## ZnSiSb2 (space group I-42d, tetragonal), (1 1 0) surface plane, 8.5 Å thick film
r²SCAN+D4 results
surface energy: 0.72 J/m^2

## Sr7Ba2 (space group P-3m1, trigonal), (10-11) surface plane, 10.5 Å thick film
PBEsol results
surface energy: 0.42 J/m^2

## Ga2Te5 (space group I4/m, tetragonal), (1 0 1) surface plane, 15.4 Å thick film
PET-MAD-S 1.6+D3(BJ) (machine-learned potential) results
surface energy: 0.44 J/m^2

## ordered Cd0.25Zn0.75S (space group R3m, rhombohedral), (11-20) surface plane, 9.6 Å thick film
PBEsol results
surface energy: 0.42 J/m^2

## Ag3PSe4 (space group Pmn2_1, orthorhombic), (1 0 0) surface plane, 3.9 Å thick film
r²SCAN results
surface energy: 0.44 J/m^2

## PbZr2C (space group P6_3/mmc, hexagonal), (11-20) surface plane, 8.4 Å thick film
PBEsol results
surface energy: 1.98 J/m^2

## Al2CuNi2Pt (space group P4mm, tetragonal), (1 1 0) surface plane, 4.1 Å thick film
PBEsol results
surface energy: 1.72 J/m^2

## Ni2Pd5 (space group I4/mmm, tetragonal), (1 0 0) surface plane, 4.0 Å thick film
PBEsol results
surface energy: 2.11 J/m^2

## CaCl2 (space group P42/mnm), (101) surface, 3.5 Å film
HSE06 results
surface energy: 0.32 J/m^2

## B20 MnSi, (0 0 1) surface plane, 6.7 Å thick film
PBEsol results
surface energy: 2.47 J/m^2

## RhPdNiAl (space group F-43m), (110) surface, 8.4 Å film
LDA results
remark: doubtful: it includes the strain energy of another functional's geometry
surface energy: 2.14 J/m^2

## ordered Hg0.6Zn0.4Te (space group Imm2, orthorhombic), (0 1 0) surface plane, 11.2 Å thick film
MS-B86bl results
remark: doubtful: it includes the strain energy of another functional's geometry
surface energy: 0.07 J/m^2

## V2ZnN (space group P63/mmc), (10-10) surface, 9.9 Å film
HISS results
remark: doubtful: it includes the strain energy of another functional's geometry
surface energy: 2.66 J/m^2

## Rh2Ti (space group Pnma, orthorhombic), (0 1 0) surface plane, 8.2 Å thick film
PBEsol results
surface energy: 2.49 J/m^2

## Al4CuCoRu2 (space group P4mm, tetragonal), (1 1 0) surface plane, 10.5 Å thick film
PET-OMat-S (machine-learned potential) results
surface energy: 1.82 J/m^2

## Sn6AuNi (space group R-3, rhombohedral), (10-10) surface plane, 5.5 Å thick film
r²SCAN+rVV10 results
surface energy: 0.59 J/m^2